alpha-quartz SiO2 in P3221, P on Si's site next to interstitial O, charge 0, spin 1/2, about C2 symmetry by PBEsol on HSE06 geometries -> total net spin on oxygen atoms 1.02 electrons, total net spin on phosphorus atoms -0.02 electrons, total net spin on silicon atoms 0.00 electrons
monoclinic O₂Zr in P2₁/c, V(O), q = +1, S = 1/2, 3-fold coordinated O site with a mean Zr–O distance of 2.09 Å, approximate C1 symmetry by HSE06 -> total net spin on oxygen atoms 0.32 electrons, total net spin on zirconium atoms 0.68 electrons